Crystal  System  Theory  Remark  ΔH_rxn(298 K) [eV]
reaction Mo((CH3)3CN)2Cl2(g) + 2 HCHO(g) → Mo(s) + 3/2 CH3C(CH2)CH3(g) + 2 HCN(g) + 2 CO(g) + 3 H2(g) + 2 HCl(g)  -  ωB97M-V with measured sublimation enthalpies  this method missed its lab check  3.76
reaction Ru(acac)3(g) + 24 H2O(g) → Ru(s) + 15 CO2(g) + 69/2 H2(g)  acac: acetylacetonate  ωB97M(2) with measured sublimation enthalpies  the same calculation in ωB97M-V missed its lab check  10.04